Calculated properties

crystal; space group; case; functional; remark; result; experiment
tetragonal digallium pentatelluride; #87; -; an optimally tuned hybrid (PBE-based); -; "tuned short-range Fock exchange fraction α 22.9 %; ⟨r²⟩ − ⟨r⟩² of the Wannier function used for tuning 3.74 Å²"; -
NbVCr; Imma; (211) surface; DFT (r2SCAN); -; electron work function 4.02 eV; -
Tc8Rh; I4/mmm; -; DFT (r2SCAN); -; V/N 14.2 Å³ per atom; -
monoclinic SrSn3O2F10; #12; -; DFT (r2SCAN); -; heat of formation -2.87 eV atom⁻¹; -
monoclinic Sc-Nb compound Sc2Nb; #12; -; G0W0 from r2SCAN; -; "G0W0 electron lifetime at 2 eV 4.0 fs; G0W0 electron inelastic mean free path at 2 eV 0.7 nm; G0W0 electron inelastic mean free path at 5 eV 0.2 nm; hot-hole lifetime at 2 eV (G0W0) 2.6 fs; inelastic scattering length of holes at 2 eV in the G0W0 approximation 0.6 nm"; -
orthorhombic nickel titanium oxide NiTi2O5; #63; -; r2SCAN+U; -; K0 185 GPa; -
low-pressure magnesium boronitride; -; -; DFT (r2SCAN); -; K0 108 GPa; -
orthorhombic strontium calcium titanium oxide SrCa2Ti2O7; #36; -; hybrid DFT (HSE06); -; "maximum phonon frequency ω_max at Γ (HSE06, no NAC) 835 cm^-1; IR intensity of the strongest mode (HSE06) 4701 km/mol per formula unit; summed intensity of all IR-active modes per unit volume with the HSE06 hybrid functional 126.75 km/mol per Å³; relative contribution of the most intense peak to the total infrared intensity at the HSE06 level 25 %; ν (strongest IR line, HSE06) 170 cm^-1"; -
tetragonal CeCr2Si2C; #123; (102) facet; DFT (r2SCAN); -; surface energy σ 1.67 J m-2; -
M-neodymium orthoniobate; -; -; DFT (r2SCAN); -; lattice thermal conductivity along the most conductive direction at 300 K (BTE, r2SCAN) 4.33 W/(m K); -
trigonal Ca2Ga2SeS4; #164; (0001) facet; r2SCAN+rVV10; -; VBM depth below vacuum 5.50 eV; -
monoclinic copper iron gold oxide CuFeAu2O4; #10; -; r2SCAN+U; -; heat of formation -0.79 eV atom⁻¹; -
tetragonal vanadium telluride VTe4; #124; -; r2SCAN+rVV10; -; V/N 29.5 Å³ per atom; -
monoclinic Ga2Si2O7; #12; -; DFT (r2SCAN); -; heat of formation -2.54 eV atom⁻¹; -
InSnSb; Pnma; -; r2SCAN+rVV10, for the best-conducting or the mean polarisation; -; Epl of the lowest plasmon mode (best-conducting or average polarization) 13.11 eV; -
orthorhombic V4SiC2; #63; -; DFT (r2SCAN); -; V/N 10.8 Å³ per atom; -
ZrPd2; I4/mmm; -; DFT (r2SCAN); -; "calculated density 9.80 g/cm^3; E_hull (compound itself excluded from the hull) 12 meV/atom; energy of cohesion 5.42 eV atom⁻¹; DOS at the Fermi level 0.58 per eV per atom"; -
tetragonal manganese aluminum silicide MnAl2Si; #136; -; DFT (r2SCAN); -; calculated min. direct gap 0.57 eV; -
monoclinic vanadium boride VB3; #12; -; anisotropic Eliashberg theory in r2SCAN; -; anisotropic Migdal–Eliashberg critical temperature Tc calculated with r²SCAN 0.0 K; -
orthorhombic indium hafnium oxide In2HfO5; #62; (013) facet; DFT (r2SCAN); -; VBM depth below vacuum 6.75 eV; -
tetragonal ThCr2Si2C; #123; -; DFT (PBEsol); -; calculated band-gap energy 0.00 eV; -
orthorhombic yttrium tantalum nitride Y3TaN4; #65; -; DFT (r2SCAN); -; "calculated density 7.90 g/cm^3; E_hull (compound itself excluded from the hull) 69 meV/atom; energy of cohesion 6.67 eV atom⁻¹; DOS at the Fermi level 0.21 per eV per atom"; -
tetragonal Ag-Au-Ga compound Ag4Au3Ga; #139; -; r2SCAN+rVV10; -; "current spin polarization P (majority minus minority) 0.00 %; √⟨v_F²⟩ 11.44 10⁵ m/s; minimum plasma frequency over all directions 5.54 eV; resistivity–mean free path product 12.4 10⁻¹⁶ Ω m²; ρλ figure of merit along the optimum axis 10.8 10⁻¹⁶ Ω m²; ρλ along the worst axis 17.8 10⁻¹⁶ Ω m²"; -
orthorhombic Sc4Sb3S; #65; -; the bands' velocities (r2SCAN, with PBEsol's spin-orbit correction); -; r2SCAN plasma energy including any spin-orbit correction 3.42 eV; -
tetragonal zirconium niobium nitride ZrNbN2; #123; -; DFT (r2SCAN); -; V/N 11.4 Å³ per atom; -
TiTeS; P3m1; -; r2SCAN+rVV10; -; "ħω_p,a 2.04 eV; ħω_p,b 2.04 eV; ħω_p,c 0.54 eV; intraband plasma frequency maximised over crystal directions 2.04 eV"; -
cubic hafnium gallium carbide Hf3Ga3C; #227; (110) facet; DFT (r2SCAN); -; surface energy σ 1.67 J m-2; -
orthorhombic scandium nickel arsenide Sc2NiAs; #38; (001) facet, spin-unpolarized; r2SCAN+rVV10; -; surface energy σ 1.41 J m-2; -
clinopyroxene NaCrGe2O6; -; (11-1) facet; r2SCAN+U; perhaps lowered by a distortion; surface energy σ 1.20 J m-2; -
calcite-type zinc(II) carbonate; -; -; DFT (r2SCAN); -; "calculated density 4.46 g/cm^3; E_hull (compound itself excluded from the hull) -100 meV/atom; energy of cohesion 5.10 eV atom⁻¹"; density 4.3 g/cm³ (smithsonite, single crystal, specific gravity)
rhombohedral Ge5Te6; #166; -; HSE06+D3; -; "calculated density 6.72 g/cm^3; E_hull (compound itself excluded from the hull) 6 meV/atom"; -
MgSn(BO3)2; R-3; -; TASK; -; calculated band-gap energy 5.71 eV; -